Computed values

Q: What does r²SCAN+rVV10 give for the etch step (*O)SiF3 + CF2(g) → SiF3-CF2-*O (CF2 inserting into the Si-O back bond; once the site has reacted with 1 HF) on α-quartz SiO2(0001) with 9.7 geminal OH groups per nm² (surface area of 1.44 nm² per cell)?
A: The d(Si–C) of the new bond in the product is 1.91 Å and the d(O–C) of the new bond in the product is 1.33 Å.